Simulation summary

With r²SCAN, we obtain for corundum-type Ta2Mg4O9 ((11-20) plane strained biaxially by -1.5%) a strain normal to the (11-20) plane of 1.069 %. Calculations on Zn2HfSnO6 (space group R3) (+1.6% biaxial strain in the (11-20) plane) with GGA-PBEsol yield a strain normal to the (11-20) plane of -1.381 %. Calculations on YIn2ScN4 (space group P3m1, #156) ((11-20) plane strained biaxially by +3%) with r²SCAN yield a strain normal to the (11-20) plane of -2.811 %. With r²SCAN, we obtain for Zn2SSe (space group P3m1, #156) ((11-20) plane strained biaxially by +3%) a strain normal to the (11-20) plane of -2.167 %. Calculations on calcite-type FeCO3 ((11-20) plane strained biaxially by -1%) with GGA-PBEsol yield a strain normal to the (11-20) plane of 0.950 %. Calculations on Hf3Sn3N8 (space group R-3m) (+1% biaxial strain in the (11-20) plane) with GGA-PBEsol yield a strain normal to the (11-20) plane of -0.648 %. Calculations on SnSi3Ge4 (space group P3m1) (-1% biaxial strain in the (11-20) plane) with GGA-PBEsol yield a strain normal to the (11-20) plane of 0.593 %. Calculations on Al2AsSb (space group R3m, #160) ((11-20) plane strained biaxially by -1%) with GGA-PBE yield a strain normal to the (11-20) plane of 0.622 %. With GGA-PBEsol, we obtain for ZnMgO2 (space group P3m1, #156) ((11-20) plane strained biaxially by +3%) a strain normal to the (11-20) plane of -2.844 %. With GGA-PBEsol, we obtain for Al2Ga3InN6 (space group P3m1, #156) ((11-20) plane strained biaxially by +1%) a strain normal to the (11-20) plane of -0.646 %. With GGA-PBE, we obtain for AlInPSb (space group P3m1, #156) ((11-20) plane strained biaxially by -1%) a strain normal to the (11-20) plane of 0.772 %. With GGA-PBEsol, we obtain for Al2PBi (space group P3m1, #156) ((11-20) plane strained biaxially by +0.8%) a strain normal to the (11-20) plane of -0.554 %. With GGA-PBE, we obtain for ZrHfAl4C5 (space group R3m, #160) ((11-20) plane strained biaxially by -2%) a strain normal to the (11-20) plane of 1.106 %. Calculations on Zr3CN2 (space group P-3m1, #164) ((11-20) plane strained biaxially by +1.5%) with GGA-PBEsol yield a strain normal to the (11-20) plane of -0.904 %. With r²SCAN, we obtain for MoW4CAs4 (space group P3m1, #156) ((11-20) plane strained biaxially by -2.25%) a strain normal to the (11-20) plane of 2.121 %. With GGA-PBEsol, we obtain for Co2PtNi2 (space group R3m) (+3.6% biaxial strain in the (11-20) plane) a strain normal to the (11-20) plane of -1.936 %. With GGA-PBE, we obtain for TaNbCN (space group P-6) (-0.75% biaxial strain in the (11-20) plane) a strain normal to the (11-20) plane of 0.603 %. With GGA-PBEsol, we obtain for Ni5Lu (space group P6/mmm, #191) ((11-20) plane strained biaxially by -1.2%) a strain normal to the (11-20) plane of 1.036 %. Calculations on ZnCaO2 (space group P3m1, #156) ((11-20) plane strained biaxially by -4.5%) with LDA yield a strain normal to the (11-20) plane of 6.751 %. Calculations on TiSiC2 (space group P3m1, #156) ((11-20) plane strained biaxially by -0.5%) with GGA-PBEsol yield a strain normal to the (11-20) plane of 0.362 %. Calculations on GaAlN2 (space group P3m1) (-2.4% biaxial strain in the (11-20) plane) with GGA-PBE yield a strain normal to the (11-20) plane of 1.651 %. With GGA-PBE, we obtain for Al5YN6 (space group P3m1, #156) ((11-20) plane strained biaxially by +1.5%) a strain normal to the (11-20) plane of -0.877 %. Calculations on wurtzite ZnO (space group P6_3mc, #186) ((11-20) plane strained biaxially by +1.5%) with GGA-PBE yield a strain normal to the (11-20) plane of -1.538 %. Calculations on wurtzite GaN (space group P63mc) (-1.5% biaxial strain in the (11-20) plane) with GGA-PBEsol (remark: doubtful) yield a strain normal to the (11-20) plane of 1.037 %. Calculations on SnGe5N8 (space group R-3m, #166) ((11-20) plane strained biaxially by -0.8%) with r²SCAN yield a strain normal to the (11-20) plane of 0.397 %. Calculations on trigonal Se (space group P3_221, #154) ((11-20) plane strained biaxially by -2%) with PBE+D3(BJ) yield a strain normal to the (11-20) plane of 2.247 %. Calculations on Sn2CdMgO6 (space group R3, #146) ((11-20) plane strained biaxially by +0.75%) with GGA-PBE yield a strain normal to the (11-20) plane of -0.564 %. Calculations on Mo3W4N7 (space group P-6m2, #187) ((11-20) plane strained biaxially by -1.2%) with r²SCAN yield a strain normal to the (11-20) plane of 0.825 %. With rVV10, we obtain for TaWSSe3 (space group P3m1) (-3.6% biaxial strain in the (11-20) plane) a strain normal to the (11-20) plane of 1.919 %. Calculations on AgPd (space group P3m1) (-2.4% biaxial strain in the (11-20) plane) with GGA-PBE yield a strain normal to the (11-20) plane of 3.158 %. Calculations on SnAlMg6 (space group P-6m2, #187) ((11-20) plane strained biaxially by +1.5%) with GGA-PBE yield a strain normal to the (11-20) plane of -1.109 %. With GGA-PBEsol, we obtain for delta-SnAu ((11-20) plane strained biaxially by -3%) a strain normal to the (11-20) plane of 3.678 %.